DFT results

GGA-PBEsol predicts that Cu4PtCo2 (#1) has a density of states N(E) averaged over approximately EF ± 0.2 eV of 0.837 states/eV per atom, a spin polarization near EF of -61.46 % and a max. atomic spin moment ms of 1.611 μ_B.